Calculated properties

r²SCAN+rVV10 run on surface-hydroxylated (0001) α-Al₂O₃ (areal density of bridging OH = 15.3 nm⁻²), In atom (bonded to 3 N, and to O of the surface) of intact adsorbed In(NMe2)3, 0.73 nm⁻² coverage finished: shortest In–N bond length = 2.11 Å, longest In–N bond length = 2.14 Å, adsorbate–surface In–O bond length = 2.20 Å, height above the topmost non-hydrogen atom of the adsorbate-free surface = 2.2 Å